Computed values

1. ordered Rb0.5K0.5MnCl3 [Cmmm, #65]: PET-OMat-S (machine-learned potential) bulk modulus K 32 GPa
2. ordered Ga2SiTe0.5Se0.5 [I-4, #82]: r2SCAN bulk modulus K 60 GPa
3. SnWS3Se [Imm2, #44]: MACE-MPA-0 (machine-learned potential) bulk modulus K 43 GPa
4. Fe8V [I4/mmm, #139]: MACE-MPA-0 (machine-learned potential) bulk modulus K 197 GPa
5. GaRu4Ti5 [P4/mmm, #123]: PET-OMat-S (machine-learned potential) bulk modulus K 180 GPa
6. Hf2YN3 [P-3m1, #164]: PET-OMAD-S (machine-learned potential) bulk modulus K 233 GPa
7. Fe2YBSi [I4mm, #107]: PBEsol (remark: doubtful: it relaxed to a cell whose proportions differ from the given one's by over 8%) bulk modulus K 139 GPa
8. IrMo3Zr2 [P63/mmc, #194]: PET-OMAD-S (machine-learned potential) bulk modulus K 195 GPa
9. Pd3Pt4Ir [I4/mmm, #139]: PET-OMat-S (machine-learned potential) bulk modulus K 219 GPa
10. Cu3Co11 [P-6m2, #187]: EAM (force field) bulk modulus K 167 GPa
11. AlB2AsPSb [Cm, #8]: PET-OMAD-S (machine-learned potential) bulk modulus K 98 GPa
12. AlPtMo5Ti [Pmm2, #25]: PBEsol bulk modulus K 242 GPa
13. Al4Pt5PdCa2 [Cmmm, #65]: PBEsol bulk modulus K 143 GPa
14. Ni9Pt2Mn [P-3m1, #164]: PBEsol bulk modulus K 221 GPa
15. CsKAl2Te4 [C2]: PET-OMAD-S (machine-learned potential) bulk modulus K 12 GPa
16. Ga6Ti5Hf [Immm, #71]: SevenNet-0 (machine-learned potential) bulk modulus K 119 GPa
17. AgSbTe [C2/m, #12]: PBEsol bulk modulus K 40 GPa
18. Zr2VS4Te2 [Cm]: rVV10 bulk modulus K 26 GPa
19. HfCoSi3 [Cmmm]: PBEsol bulk modulus K 168 GPa
20. Al2CuAsSe2 [F222, #22]: PBEsol (remark: doubtful: it relaxed to a cell whose proportions differ from the given one's by over 8%) bulk modulus K 73 GPa
21. MnCo5Zn2 [I4/mmm]: r2SCAN bulk modulus K 159 GPa
22. AlGaBaTe4 [P4/nbm, #125]: PBEsol bulk modulus K 25 GPa
23. Re8W4TiTa [Amm2, #38]: MACE-MPA-0 (machine-learned potential) bulk modulus K 337 GPa
24. Mg4SiGeO8 [P3m1]: PBEsol0 bulk modulus K 126 GPa
25. GaGeSe [C2/m, #12]: rVV10 bulk modulus K 37 GPa
26. TiRh2Fe [C2/m]: r2SCAN (remark: doubtful: it relaxed to a cell whose proportions differ from the given one's by over 8%) bulk modulus K 212 GPa
27. ZrRhSb [F-43m]: GAM bulk modulus K 125 GPa
28. SrGa5 [P6/mmm]: PET-OMAD-S (machine-learned potential) bulk modulus K 46 GPa
29. SnInNi [F-43m, #216]: HSE06 (remark: doubtful: the k-mesh, or the interpolation on it, may be too coarse) bulk modulus K 96 GPa
30. Ga2Co [P4/mmm, #123]: PET-OMat-S (machine-learned potential) bulk modulus K 113 GPa
31. Sr3NiAl3Ge2 [P-62m]: HISS bulk modulus K 59 GPa
32. LiAgRb2Te2 [P-4m2, #115]: PBEsol bulk modulus K 22 GPa